crystal  space group  theory  calculated band gap [eV]  observed
orthorhombic MgIn14Bi  No. 38  r2SCAN  0.00  -
hexagonal Pd6Ge2Si  No. 189  r2SCAN  0.00  -
orthorhombic LiBaLuS3  No. 63  HSE06  2.70  -
monoclinic CdSbAt  No. 11  HSE06  0.73  -
triclinic Ag7IrF12  No. 2  HSE06  0.00  -
orthorhombic K3InI4  No. 65  HSE06  3.63  -
tetragonal rubidium pentafluoroaluminate (Rb2AlF5)  No. 123  r2SCAN  7.15  -
CaTiGe2O7  C2  HSE06  4.95  -
C7H14Br2O3  Pmn21  HSE06  5.68  -
monoclinic Mg4Pd2Ga5  No. 10  r2SCAN  0.00  -
tetragonal CuAlGeSe4  No. 82  HSE06  2.06  CuAlGeSe4 (tetragonal): band gap 2.25 eV
orthorhombic Al2GeS4  No. 66  HSE06  2.92  -
C16H15N3O3S  P-1  r2SCAN+rVV10  2.04  -
C16H14N2O3S  P-1  HSE06  3.50  -
trigonal Pb3Mn5V2O16  No. 164  HSE06  1.63  -
Y3MgIr8  R3m  r2SCAN  0.00  -
rhombohedral RbPaN2  No. 166  HSE06  3.09  -
Rb2TlAgBr6  P21/c  r2SCAN+rVV10  0.31  -
monoclinic KMg6(P3O10)(P2O7)2  No. 11  HSE06  7.33  -
trigonal Ba3CeU2O9  No. 156  HSE06  2.01  -
CaMn8O16  Pc  HSE06  1.80  -
orthorhombic VAu5  No. 65  HSE06  0.00  -
monoclinic LiRuCl6  No. 12  HSE06  1.55  -
monoclinic C8H18Cd2Cl4N2O6  No. 14  HSE06  5.75  -
orthorhombic CaMnOSe  No. 29  HSE06  3.22  -
monoclinic Sr6Cu(CN2)2N3  No. 14  HSE06  2.32  -
monoclinic tellurium tetrabromide (TeBr4)  No. 15  HSE06  2.91  -
hexagonal Rb2Cd2SbP  No. 187  HSE06  0.09  -
monoclinic RbPbBiO3  No. 11  r2SCAN  1.88  -
orthorhombic Rb2CrCl5·H2O  No. 62  HSE06  4.24  -
orthorhombic Li2AsHS4  No. 31  HSE06  2.82  -
cubic Ta3Zn2N  No. 213  r2SCAN  0.00  -